Within r²SCAN, interstitial H at the (110) twin boundary in monoclinic HfO2 (most stable interstitial site, charge -1, one solute atom per 1.15 nm²) (remark: not checked against measurements; no finite-size charge correction) is found to have a solute segregation energy from a bulk interstitial position in HfO$_2$ (negative for binding) of -0.37 eV.
Within HSE, interstitial Cr in diamond-cubic Ge in Fd-3m (at the measured lattice, charge +1, spin 5/2, about Td symmetry, nucleus: Ge with 4 Ge at 2.45 to 2.51 Å and 1 Cr at 2.86 Å, 2.86 Å from the atom with the most spin, mean of 6 alike) (remark: the isotropic part lacks core polarization) is found to have a ⁷³Ge hyperfine principal value A$_1$ (ordered by increasing magnitude) of -0.51 MHz, an intermediate-magnitude principal value of the ⁷³Ge hyperfine tensor of -1.02 MHz and a ⁷³Ge principal hyperfine coupling constant (largest in magnitude) of -2.53 MHz.
The band of the O-H stretch of weakly hydrogen-bonded OH bonded to Si (the lower in wavenumber of 2 such; one mode per cell) at the reacting site before the step O-H* + Ru(EtCp)(dmpd) → O-Ru(dmpd)* + EtCpH (dmpd = 2,4-dimethylpentadienyl) on (101)-oriented alpha-cristobalite SiO$_2$ with 4.9 Q3 Si-OH surface sites per nm² (lateral cell size 1.6 nm²) was studied in rev-vdW-DF2, where its bond length averaged over the stretching bonds equals 0.981 Å.
Within r²SCAN, O in an interstitial position paired with Si on the C site in 4H-silicon carbide (C_h site, net magnetic moment 0 μB at q = +2 and 1 μB at q = +1, not the lowest-energy form but a metastable one at q = +1) (remark: one charge is never the lowest (negative U); other motions may carry the capture; such barriers missed their lab check, and real ones can be far lower) is found to have a Marcus barrier for electron capture in charge state +2 of 0.03 eV.
Within r2SCAN+rVV10//rev-vdW-DF2, the surface step CHCHCCHCH* + O* → CHCHCCHC* + OH* on the (100) face of iridium (remark: not checked against measurements) is found to have a reaction energy relative to isolated adsorbed species, without coadsorbate interactions of 0.36 eV.
Ir replacing Ga in GaAs (gallium(III) arsenide) (most stable geometry for each charge state) was studied in HSE (remark: the spin is unsure), where its elastic dipole P at charge -1, Fermi level at the valence band maximum, with P$_{ij}$ = P δ$_{ij}$ (positive for expansion of the host) equals -0.5 eV.
Within r2SCAN molecular dynamics, the recoil ejection of H from the surface of (111)-oriented Si slab with one Si-H bond per top atom, to which 5.2 HF per nm² is then added (H atom 1.44 Å below the topmost atom, with 1 H-Si bond to the surface, 4.168 eV recoil along the outward surface normal, 1.15 nm² cell, 0 K, single trajectory) is found to have a kinetic energy of the hydrogen atom's motion normal to the surface at 68.38 fs into the trajectory of 0.02 eV.
The band of the bend of NH bonded to two Si (mixed with the torsion of NH2 bonded to Si; the 3rd highest in wavenumber of 3 such; one mode per cell) at the reacting site before the step N-HfCl3* + NH3 → N-HfCl2(NH2)* + HCl (earlier: HfCl4 binds at N-H and loses Cl as HCl) on β-Si3N4(0001) with 6.0 NH2 and 6.0 NH per nm² (1.5 nm² cell) was studied in rev-vdW-DF2 (remark: such values missed their lab check in r2SCAN+rVV10), where its harm. freq. equals 679 cm⁻¹.
The reaction GaH(g) → GaH* (adsorption of a growth species) on clean InN(000-1)-2×2 with In adatoms (1.30 nm² cell) was studied in r2SCAN+rVV10 (remark: not checked against measurements; a bond of the slab itself opens), where its E$_{ads}$ (negative for exothermic adsorption) equals -4.16 eV.
Within r²SCAN, an O atom (bonded to 3 Ga at 1.81 to 1.97 Å) (the lower in coupling of 2 such) in amorphous Ga2O3 (defect-free, quenched sample 7) (remark: such values missed their lab check; a learned potential made the glass) is found to have a ¹⁷O quadrupole coupling constant (C_Q) of 4.54 MHz and an electric field gradient asymmetry parameter of 0.44.
Within one-shot HSE06 on r2SCAN+rVV10 orbitals and geometries, a slab model of the orthorhombic Pca21 Hf$_{0.5}$Zr$_{0.5}$O$_2$ (100) surface (free-standing, 3 cation layers) (bare faces, alternately stacked Hf and Zr planes, polar direction parallel to c) (remark: this method missed its lab check; it may have no barrier to the lower form; only metastable; the k-mesh can miss a band edge) is found to have an IP (bulk VBM, P⁺ surface) of 8.43 eV and an ionisation energy from the bulk band edge (polarisation's negative face) of 8.56 eV.
Within r²SCAN, Fe on Ga's site next to a vacancy of N in wurtzite GaN in P63mc (in its lowest form at each charge) (remark: not checked against measurements) is found to have a charge-state +1 relaxation volume, Fermi level pinned to the valence band edge of -0.7 Å^3, a trace of the relaxation volume tensor for q = +1, E$_F$ at the CBM of 5.0 Å^3, a sensitivity of the defect formation energy to biaxial tensile strain in the (001) plane, charge state +1, electron chemical potential at the VBM of -20 meV/%, a rate of change of the formation energy with uniaxial-stress tensile strain along [100], q = +1, Fermi energy at the valence band edge, lowest value over orientations of -9 meV/% and a max. dE_f/dε over orientations (uniaxial stress ∥ [100], tensile ε > 0, q = +1, E$_F$ = E$_{VBM}$) of -2 meV/%.